Computed values

[HSEsol] Al2CO (aluminium monoxycarbide) [#187], (11-20) facet, d_slab = 8.6 Å: calculated band gap = 3.24 eV
[DFT (LDA)] Y2O3 [R-3c], (0001) surface, 7.5 Å film: E_vac − E_CBM = 1.68 eV; vs expt.: Y2O3 (Ia-3): electron affinity 1.84 eV
[DFT (LDA)] InGaSe2 [#160], point defect Co_In, sublattice concentration 1/7 (remark: doubtful): total magnetization of the cell = 2.074 Bohr magnetons
[PET-OMAD-S (machine-learned potential)] PtZnSn2 [#164]: volume per atom = 20.8 A^3/atom
[DFT (r2SCAN)] MgV2O6 (magnesium metavanadate) [#12], (010) facet, d_slab = 3.5 Å: ionization potential (IP) = 7.78 eV
[PET-OMAD-S (machine-learned potential)] VNbC2 [#12]: bulk elastic modulus = 282 GPa
[DFT-PBE] Co2Cu [P2/m], (001) surface, 12.3 Å film: net magnetization = 1.14 μB per atom
[DFT-PBE] Cs2PdCl4 (caesium tetrachloropalladate(II)) [#123], point defect Va_Cl⁰, 28-atom supercell: total magnetization of the cell = 1 Bohr magnetons, highest spin magnetic moment among all atomic sites = 0.611 Bohr magnetons
[PW91] 4H-copper, (0001) facet, d_slab = 14.5 Å (remark: doubtful: it includes the strain energy of another functional's geometry): specific surface energy = 1.22 J/m2; vs expt.: Cu (Fm-3m): mean surface energy 1.78 J/m²
[DFT-PBEsol] LiHg2Bi [Fm-3m]: mean density of states in a window of roughly ±0.4 eV centred on EF = 0.321 states/eV per atom
[PET-MAD-S 1.6 (machine-learned potential)] MoWSi4 [P4/nmm], (100) surface, 4.8 Å film: specific surface energy = 2.78 J/m2
[PBE+D3] cubic gallium(III) arsenide: calculated max. energy gap near EF = 0.517 eV, calculated occupied-unoccupied gap = 0.517 eV; vs expt.: band gap 1.43 eV (bulk)
[DFT-PBE] NaLiTaNbO6 [R3] (remark: doubtful: it includes the strain energy of another functional's geometry): ΔHf = -2.59 eV per atom
[PBE+D3(BJ)] Pt4SSe7 [#6]: average interlayer spacing = 4.816 angstrom
[DFT-PBE] RuNiSi4 [#123], (101) facet, d_slab = 9.6 Å: specific surface energy = 1.16 J/m2
[DFT-PBE] body-centered cubic wolfram, (311) facet, d_slab = 3.8 Å: average distance from each atom to its closest neighbor = 2.458 angstrom, slab thickness between the outermost nuclei = 2.872 angstrom, shortest interatomic distance = 2.377 angstrom